TiWRe2 [R-3m], (0001) surface; PBEsol; work function Φ 3.90 eV